DFT results

Mn3CuIn4 (I4/mmm) was studied in PBEsol+SOC (remark: not the ground state; doubtful), where its ΔH_mix relative to MnIn (P4/mmm) and CuIn (P4/mmm) equals -8.137 meV/atom.